Calculated properties

LDA run on Te-doped polar orthorhombic Hf0.5Zr0.5O2 (Pca2₁) with Te on 3.12% of cation sites, σ = 0, single SQS configuration, Zr16Hf15TeO64 (remark: not checked against measurements) finished: Hill average of the bulk modulus, K_H = 228 GPa, G_H = 113 GPa
PBEsol run on polar orthorhombic (Pca21) ZrO2 with La on 6.25% of the cation sites and Mo on 3.12% of the cation sites, stress-free, one quasi-random Zr29La2MoO64 cell (remark: not checked against measurements) finished: Hill average of the bulk modulus, K_H = 182 GPa, G_H = 91 GPa
HSE06 run on polar o-HfO2 (Pca2_1) with a cation sublattice that is 6.25% W and 3.12% vacant, the vacancies compensating the W, σ = 0, single SQS configuration, Hf29W2O64 (remark: not checked against measurements) finished: Hill average of the bulk modulus, K_H = 148 GPa, G_H = 97 GPa
r²SCAN run on polar orthorhombic (Pca21) ZrO2 with Al on 6.25% of the cation sites, Ga on 6.25% of the cation sites and compensating vacancies on 3.12% of the O sites, stress-free, one quasi-random Zr28Al2Ga2O62 cell (remark: not checked against measurements; the polar phase is strongly distorted) finished: Hill average of the bulk modulus, K_H = 178 GPa, G_H = 73 GPa
LDA run on Te-doped polar orthorhombic HfO2 (Pca2₁) with Te on 6.25% of cation sites, σ = 0, single SQS configuration, Hf30Te2O64 (remark: not checked against measurements) finished: Hill average of the bulk modulus, K_H = 230 GPa, G_H = 115 GPa
r2SCAN+rVV10 run on C-doped polar orthorhombic HfO2 (Pca2₁) with C on 6.25% of cation sites, σ = 0, single SQS configuration, Hf30C2O64 (remark: not checked against measurements) finished: Hill average of the bulk modulus, K_H = 211 GPa, G_H = 104 GPa
LDA run on Ca/Mo co-substituted Pca2₁ ZrO2 (Ca on 3.12% of cation sites, Mo on 3.12% of cation sites), σ = 0, single SQS configuration, Zr30CaMoO64 (remark: not checked against measurements) finished: Hill average of the bulk modulus, K_H = 212 GPa, G_H = 105 GPa
HSE06 run on Ce-doped ZrO2 in the polar Pca2₁ phase, 12.5% of cation sites, with the dopants aggregated on neighbouring sites, Zr28Ce4O64 supercell, zero stress (remark: not checked against measurements) finished: Hill average of the bulk modulus, K_H = 203 GPa, G_H = 99 GPa